Task: estimate the DFT-HSE06 result for a C vacancy near the interface of nitrided SiO2 on the polar faces of 4H-SiC (3.8 Å into the 4H-SiC from interface 1, the Si face, (0001), of 4H-SiC against nitrided SiO2, at a site bonded to 4 Si) (remark: one site in one model).
Answer: net spin moment (charge state +2) 0.00 μB and shortest distance across the vacancy, Si-Si (charge state +2) 3.23 Å